Compound & Space group & Functional & Magnetic moment per atom [Bohr magnetons per atom] \\
\hline
Ba$_3$Nb$_4$O$_{12}$ & No. 229 & HSE06 & 0.03 \\
auric selenide & No. 43 & r2SCAN+rVV10 & 0.00 \\